cubic SnCuGe [F-43m]; DFT-r2SCAN (remark: doubtful); electronic density of states near the Fermi level (within about 0.2 eV) 0.456 states/eV per atom; average band velocity magnitude at E_F 10.52 10⁵ m/s
rhombohedral Ag2ZnIn [R3m]; DFT-PBEsol; electronic density of states near the Fermi level (within about 0.2 eV) 0.325 states/eV per atom; average band velocity magnitude at E_F 11.00 10⁵ m/s; Voigt–Reuss–Hill shear modulus 13.40 GPa; Young's modulus (Voigt–Reuss–Hill average) 37.84 GPa; elastic constant C11 119.6 GPa; elastic constant C12 75.96 GPa